bixbyite indium oxide, carbon on the oxygen site neighboring fluorine on the oxygen site, charge 0, spin 1/2, about C1 symmetry, nucleus: F with 2 In at 2.16 to 2.19 Å, part of the defect, 3.0 Å from the atom with the most spin
functional: r2SCAN on HSE06 geometries
remark: this charge is never the stable one
atomic spin population (Voronoi partitioning): 0.005 electrons

wurtzite gallium nitride, germanium on the gallium site neighboring lithium on the gallium site, charge 0, spin 1/2, about Cs symmetry, nucleus: N with 4 Ga at 1.94 to 1.96 Å, 2.99 Å from the atom with the most spin, mean of 2 alike
functional: DFT-HSE06
smallest-magnitude principal value of the ¹⁴N hyperfine tensor: 1.68 MHz
¹⁴N HFC principal value Aii (second largest in magnitude): 1.72 MHz
¹⁴N HFC tensor principal value of greatest magnitude: 9.21 MHz
core polarisation term of the ¹⁴N isotropic HFCC: -2.39 MHz

Al-doped ZnSe (F-43m, 6.9×10²⁰ cm⁻³, 3.12% of Zn sites substituted), periodic array of neutral dopants, at the undoped r2SCAN lattice, no spin-orbit coupling
functional: LAK on r2SCAN geometries
remark: not checked against measurements
number of conduction-band electrons per donor: 1

lutetium-doped Hf0.5Zr0.5O2 in the polar Pca2_1 phase, Lu on 6.25% of cation sites with compensating V_O on 1.56% of O sites, (001) film at +2% biaxial strain, one quasi-random Hf15Zr15Lu2O63 cell, uniform polarization reversal with the polar and spacer layers swapping roles
functional: DFT-PBEsol
remark: the same calculation in r2SCAN+rVV10 missed its lab check; real films switch at far lower fields
forward intrinsic coercive field (maximum-slope estimate from the switching path): 30.8 MV/cm
Ec (intrinsic, max. path slope, backward): 25.8 MV/cm

the transition state of the gas-phase ligand exchange TiBr4 + Ga(CH3)3 → Ti(CH3)Br3 + Ga(CH3)2Br, singlet path, step 2 of 2
functional: ωB97X-D3(BJ)
r_Ga–Br (bond formed during the reaction): 2.39 angstrom
Mayer bond order of the Ga–Br bond formed in the reaction: 0.71

ordered Sc0.125Al0.875N (Cm), boron on the scandium site, an ordered alloy, with the pure elements as reservoirs
functional: DFT-HSE06
remark: a hybrid suits this metal reservoir poorly; not checked against measurements
defect formation energy E^f for a mid-gap Fermi level: 2.13 eV
lowest-formation-energy charge state at midgap: 0.00 e
defect formation energy ΔHD,q (q = +1, EF = EV): 1.31 eV
defect formation energy ΔHD,q (q = 0, EF = EV): 2.13 eV

silicon-I, substitutional selenium dopant neighboring a substitutional tellurium dopant, net spin 1 μB at charge +1 and 0 μB at charge 0
functional: HISS
remark: depends on the cell's size; this method missed its lab check
trap level Et − Ev (+/0): 1.33 eV
trap depth Ec − Et (+/0): 0.09 eV

a-In-Ga-O (cation ratio In:Ga = 1:5), In atom (with a share of the trapped electrons; neighbours O at 2.07, 2.18, 2.23 and 2.50 Å; nearest metal Ga at 2.60 Å; 3.67 Å from the defect) at interstitial H (charge -1; as a hydroxyl; nearest metals Ga at 2.6 Å, In at 2.7 Å, Ga at 2.8 Å, Ga at 2.9 Å and Ga at 3.2 Å)
functional: r2SCAN ΔSCF
remark: not checked against measurements; a learned potential made the glass; metals trap two of the electrons, and in HSE06 such forms are almost never as stable as charge +1; includes a lasting rearrangement of the glass; without the cell's charged background, about 0.2 eV higher per unit of positive charge
core-electron binding energy shift ΔCEBE of In 3d from the In mean in the defect-free film: -0.38 eV

LuAl2 (Fd-3m), interstitial nitrogen atom neighboring a vacancy on the lutetium sublattice
functional: PBEsol + defect scattering theory
remark: not checked against measurements
Δρ0/c in the dilute limit: 48.4 μΩ cm per at.%

β-Si3N4(0001) surface with 6.0 NH2 and 6.0 NH groups per nm², etch step (*N)2(*NH)SiF + HBr(g) → (*N)2SiBrF···*NH2 (HBr adding across the Si-N back bond (to *NH)), 1.50 nm² cell
functional: r2SCAN+rVV10
remark: not checked against measurements; a proton is already shared or passed in the adsorbed state
adsorption energy before reaction (negative if bound): -1.25 eV

H2O2 cleavage of the Si–N bond in Si(NH2)3–N(SiH3)2 (Si3N4 cluster model) in aqueous solution, without O–O bond scission, 3 further explicit waters, etchant at 1 mol/L, an alternative to the lowest path found, associative path
functional: PBE0-D3(BJ)/SMD//B3LYP-D4
remark: this method missed its lab check; ωB97M-V's Si-N barriers are far below those from measured etch rates
free energy of activation ΔG_act (25 °C, max. rise from reactants or any prior minimum): 83.5 kJ mol⁻¹

monoclinic zirconia, niobium on the zirconium site neighboring yttrium on the zirconium site, charge -1, spin 1/2, about C1 symmetry, nucleus: Y with 7 O at 2.18 to 2.37 Å, part of the defect, 3.33 Å from the atom with the most spin
functional: DFT-HSE06
remark: hardly checked against measurements for such a metal; the isotropic part lacks core polarization
isotropic HFCC of ⁸⁹Y: -1.60 MHz
⁸⁹Y dipolar hyperfine coupling constant T (A∥ = A_iso + 2T): -0.17 MHz

ordered Ga0.875Al0.125As (F-43m), platinum on the gallium site, an ordered alloy, on the 4a site with 4 As neighbours at a mean 2.46 Å
functional: DFT-HSE06
emission bandwidth at 300 K for hole capture by a center of charge -1: 0.18 eV

reaction SiF3-OHf(OH)3 + H2O (aqueous Si–O cleavage, Hf silicate cluster model), 3 further explicit waters, in pure water, associative path
functional: ωB97M-V/SMD//B3LYP-D4
remark: this method missed its lab check; includes the metal's uptake of water; the metal may hold too few waters; forms with a further bridge, which can be much lower, were left out
Gibbs free energy of the reactant complex relative to the separated reactants at 25 °C: -50.9 kJ mol⁻¹
activation free energy ΔG‡ from the isolated reactants to TS1 at 25 °C (H transfer with formation of the Si-O bond): -26.1 kJ mol⁻¹
ΔG of the first intermediate (adduct) vs. separated reactants at 25 °C: -57.2 kJ mol⁻¹
ΔG‡ of TS2 (2 H transfers) measured from the separated reactants at 25 °C: -14.0 kJ mol⁻¹
Gibbs free energy change from the separated reactants to the second intermediate, an adduct, at 25 °C: -37.2 kJ mol⁻¹
Gibbs energy ΔG of transition state 3 (silicon–oxygen bond formation) at 25 °C with respect to the reactants at infinite separation: -19.0 kJ mol⁻¹

In-Ga-Zn oxide (amorphous, 1:4:1 metal atomic ratio), Ga atom (neighbours O at 1.81, 1.84, 1.88 and 1.98 Å; nearest metal Zn at 2.82 Å; 2.61 Å from the defect) at interstitial H (charge +1; as a hydroxyl; nearest metals Ga at 2.5 Å, Ga at 2.6 Å, Ga at 2.6 Å, Ga at 3.1 Å and Ga at 3.2 Å)
functional: r2SCAN ΔSCF
remark: not checked against measurements; a learned potential made the glass; without the cell's charged background, about 0.2 eV higher per unit of positive charge
core-electron binding energy shift ΔCEBE of Ga 2p from the Ga mean in the defect-free film: 0.48 eV

water attack facilitated by H3PO4(aq) on the SiN_x model cluster Si(NH2)3-NHSi(OH)3 with rupture of the Si–N bond, 3 further explicit waters, etchant at 1 mol/L, an alternative to the lowest path found, associative path
functional: ωB97M-V/SMD//B3LYP-D4
remark: this method missed its lab check; ωB97M-V's Si-N barriers are far below those from measured etch rates
free energy of activation ΔG_act (25 °C, max. rise from reactants or any prior minimum): 86.9 kJ mol⁻¹

ferroelectric orthorhombic hafnium oxide, fluorine on the oxygen site neighboring zirconium on the hafnium site, in its lowest form at each charge
functional: DFT-r2SCAN
remark: the supercell may bias an open shell's anisotropy; not checked against measurements
formation energy sensitivity to equibiaxial tensile strain in the (001) plane for the defect with charge 0, ∂E_form/∂ε: -45 meV/%
dE_f/dε (uniaxial stress ∥ [100], tensile ε > 0, q = 0): 3 meV/%

model 2 of the SiO2/Si3N4 interface, N atom (bonded to 4 Si at 1.80 to 2.03 Å; 2.0 Å from the defect's centre; 5.5 Å into the amorphous Si3N4 from the other interface) at a Si dangling bond (backed by three N) (charge +1; 6.4 Å into the amorphous Si3N4 from the interface) in a stack
functional: HSE06 ΔSCF
remark: atoms' shifts narrowly missed their lab check; one small model of the interface
N 1s core-electron binding energy shift (ΔCEBE), zeroed at the interior average of the amorphous Si3N4 film without the defect: 2.08 eV

otherwise bare Si(001)-(2×1), reaction CH3* + H* → CH4(g) (recombinative desorption) at facing atoms of two dimer rows (Ge-CH3 and Ge-H), 2.36 nm² cell
functional: RPBE//r2SCAN+rVV10
remark: not checked against measurements; a bare dimer is flat rather than buckled in some state; a state with two lone dangling bonds may have a lower, spin-polarized form; its electronic state is in doubt
energy of reaction to the adsorbed products (desorption not included): 0.91 eV

the reaction Ru(CO)5* → Ru(CO)4* + CO* on Ru(0001) precovered with 5.0 O per nm², 1.59 nm² cell
functional: harmonic transition-state theory on r2SCAN+rVV10//rev-vdW-DF2
remark: the same calculation in rev-vdW-DF2 missed its lab check on clean surfaces' barriers; may be too fast, as any rise to the separated fragments isn't counted
base-10 logarithm of the reaction probability per incident gas molecule at 300 °C, if not blocked by the layer: 0.0

tetragonal SrTiO3 (I4/mcm), Co on Ti's site, net spin 1 μB at charge 0 and 2 μB at charge -1, in a metastable form at charge -1
functional: DD-r2SCAN
remark: the spin is unsure; a lower electronic state was found; depends on the cell's size; may include a distortion of the host itself; from an extrapolated curve; such barriers missed their lab check, and real ones can be far lower
classical electron trapping barrier from configuration-coordinate potential energy curves, defect charge 0 before capture: 0.29 eV

IGZO (P2/m), tin on the indium site neighboring an oxygen self-interstitial, with its cations ordered, on the In site with 6 O neighbours at a mean 2.19 Å, net spin 1 μB at charge 0 and 0 μB at charge -1
functional: DD-r2SCAN
remark: one charge is never the lowest (negative U); it has rearranged away from the named sites; the pair isn't bound at some charges
trap level Et − Ev (0/−): 2.73 eV
trap depth Ec − Et (0/−): 1.35 eV

α-cristobalite SiO2(101) with 4.9 single silanols per nm², band of the bend of OH bonded to Si (mixed with the Si-O stretch of OH bonded to Si; one mode per cell) at the reacting site before the step O-HfCl3* + H2Se → O-HfCl2(SeH)* + HCl (earlier: HfCl4 binds at O-H and loses Cl as HCl), 1.6 nm² cell
functional: HSE06-D3(BJ)
remark: not checked against measurements
infrared intensity I⊥ (per cell, field perpendicular to the surface plane): 53 km/mol

initially bare cubic TaN(100), then modified (N replaced by 3 F: 5.2 per nm²), recoil ejection of F from the surface, kick along the outward normal to the F atom, which has 2 F-Ta bonds to the surface and is outermost, 0.77 nm² cell at 0 K
functional: PBEsol on r2SCAN geometries
remark: not checked against measurements
frozen-geometry removal energy E_rem of neutral F: 6.23 eV

aqueous-phase Si–H bond breaking induced by NH2O⁻ in the SiH2(GeH3)–H cluster representing SiGe, 3 further explicit waters, etchant at 1 mol/L, associative path
functional: ωB97M-V/SMD//B3LYP-D4
remark: this method missed its lab check
Gibbs free energy of the reactant complex relative to the separated reactants at 25 °C: 28.5 kJ mol⁻¹
Gibbs free energy of the intermediate (adduct) relative to the separated reactants at 25 °C: 5.7 kJ mol⁻¹
Gibbs energy change from the separated reactants to transition state 2 (Si–H bond scission accompanied by hydrogen transfer) at 25 °C: 71.0 kJ mol⁻¹
Gibbs free energy change from the separated reactants to the product complex at 25 °C: -56.9 kJ mol⁻¹

a-Ga-Zn-O (cation ratio Ga:Zn = 1:5), O atom (of a hydroxyl; neighbours Zn at 2.03 Å (which has 4 O), Zn at 2.07 Å (5 O), Zn at 2.24 Å (4 O); H at 0.993 Å; 0.99 Å from the defect) at interstitial H (charge -1; as a hydroxyl; nearest metals Zn at 2.2 Å, Zn at 2.3 Å, Zn at 2.3 Å, Zn at 2.4 Å and Zn at 2.5 Å)
functional: HSE06 on r2SCAN geometries
remark: such values missed their lab check; a learned potential made the glass; it may ionize in a larger cell; metals trap two of the electrons, and in HSE06 such forms are almost never as stable as charge +1
¹⁷O C_Q: -4.95 MHz
quadrupole asymmetry parameter η: 0.49

Rh3Li (Imm2), (011) top surface, current in that plane and perpendicular to [100], single crystal with fully diffuse surfaces
functional: r2SCAN + a Boltzmann size-effect model
remark: not checked against measurements; its bulk resistivity comes from a calculation that missed its lab check
ρ_film (5 nm, 295 K): 27.6 μΩ-cm
ρ_film (10 nm, 295 K): 22.2 μΩ-cm
ρ_film (20 nm, 295 K): 19.5 μΩ-cm

Ga at the As site near the cation-terminated In0.5Ga0.5As(001) interface with Al2O3 on top, 4.7 Å into the In0.5Ga0.5As from interface 2, the lower cation-terminated (001) face of In0.5Ga0.5As against Al2O3, at a site bonded to 2 Ga + 2 In
functional: DFT-HSE06
remark: one site in one model; one charge is only metastable; not converged with the cell's size; this method missed its lab check; includes rebonding
defect transition level above the valence band of In0.5Ga0.5As for charge +2 → +1, without lattice relaxation after the transition: 0.21 eV
E(q = +1, geometry of q = +2) − E(q = +1, relaxed geometry): 0.45 eV
configuration-coordinate difference ΔQ between the +2 and +1 charge states: 5.3 amu^½ Å

WO3 in non-crystalline form, reaction W-O + HF → W-F + H-O of one molecule with one W-O bond, at one 1.76 Å bond picked for a low product, with the attacked W bonded to 5 O, and the leaving O to 2 W at an angle of 126° to the bond, before the molecule comes
functional: r2SCAN+rVV10
remark: a learned potential made the glass; its cells are open ones, with large voids
net charge on the attacked W by Bader partitioning: 2.94 e
atoms-in-molecules (AIM) net charge of the leaving oxygen: -1.01 e

zinc-blende ZnTe, nickel on the zinc site, net spin 2 μB at charge 0 and 1 μB at charge -1
functional: DD-r2SCAN
trap level Et − Ev (0/−): 1.26 eV
trap depth Ec − Et (0/−): 1.23 eV

wurtzite beryllium oxide (P6_3mc), interstitial tantalum atom
functional: DFT-r2SCAN
remark: the spin is unsure; a lower state may be missing; this charge state isn't settled
Ta site-projected magnetic moment inside the PAW augmentation sphere, defect charge -2: 0.57 μ_B

B3 aluminum arsenide, vacancy on the arsenic sublattice, net spin 1 μB at charge +2 and 0 μB at charge +1
functional: DFT-r2SCAN
remark: one charge is never the lowest (negative U); such values missed their lab check
effective phonon energy ħΩ in charge state +2, along the +2/+1 configuration coordinate: 17 meV
ΔE_rel at q = +1, initial geometry q = +2: 0.61 eV
Huang–Rhys factor S for relaxation in charge state +1 from the geometry of charge state +2: 33
effective phonon energy ħΩ in charge state +1, along the +2/+1 configuration coordinate: 18 meV
0 K emission peak width (FWHM) for capture of a CBM electron by the +2 charge state: 0.22 eV